compound  space group  case  experimental value  theory  remark  result
rutile GeO$_2$ (001)  -  film thickness 7.2 Å  -  revTPSS  -  IP 6.98 eV
H1 Li4 N1 (001)  I4$_1$/a  film thickness 7.4 Å  -  LDA  -  IP 2.64 eV
4H-Ge (0001)  -  20.0 Å thick hydrogen-passivated film  -  LAK  -  conduction band minimum below the vacuum level 3.87 eV
Ge3SiO8  P2  neutral Ge vacancy (site 2 of 3), 24-atom cell, from the pure elements  -  PBEsol  -  formation energy 10.90 eV
2H-MoS$_2$  -  neutral vacant sulfur site (VS), 24 atoms per supercell  -  HSE06@PBE  -  theoretical largest energy gap near the Fermi level 0.743 eV; theoretical energy gap between occupied and unoccupied states 0.743 eV
Au1 Ni1 O2  P6$_3$/mmc  neutral vacant oxygen site (VO), 32 atoms per supercell  -  PBEsol  doubtful  average nearest-neighbor outward relaxation at the defect site -0.143 angstrom; largest displacement of a host atom 0.418 angstrom
Bi2 Te3  R$\bar{3}$m  two-dimensional crystal, 3-layer stack  Bi2 Te3 (R-3m): ionisation energy 5.3 eV (photoemission threshold)  PBE+D3(BJ)  -  IP 4.92 eV
Sn2CGe  R3m  -  -  WC  -  average DOS within approximately ±0.2 eV of the Fermi level 0.184 states/eV per atom
Ca1 Mn5 S6 (100)  C2/m  film thickness 5.5 Å  -  PBE  not the ground state  WF 4.50 eV
ordered HgS$_{0.5}$Se$_{0.5}$  P3m1  -  -  PBE  doubtful: it includes the strain energy of another functional's geometry  ΔE$_f$ -0.16 eV per atom
Nb1 W6 (110)  C2/m  film thickness 13.2 Å  -  PBEsol  -  average DOS within approximately ±0.2 eV of the Fermi level 0.622 states/eV per atom
half-Heusler MgCuSb  -  mercury incorporated on the copper sublattice (HgCu), 1 of 8 replaced  -  revPBE  -  average DOS within approximately ±0.4 eV of the Fermi level 0.164 states/eV per atom
SbTiO3  R3m  (11-20) surface, 8.5 Å film  -  PBEsol  -  surface energy γ 0.29 J m-2
ScBiSSeTe  -  neutral Se vacancy (next to 2 Bi and 1 Sc) in a sheet, 20-atom cell  -  PBE  -  theoretical energy gap between occupied and unoccupied states 0.146 eV
anticotunnite Na$_2$S  -  -  Na2S (Fm-3m): formation enthalpy -364.8 kJ/mol (298 K)  PBE  -  ΔE$_f$ -1.05 eV per atom
Zr3SnS8  P-3m1  sheet, 1 layer  -  PET-MAD-S 1.6 (machine-learned potential)  doubtful: it includes the strain energy of another functional's geometry  ΔE$_f$ -1.46 eV per atom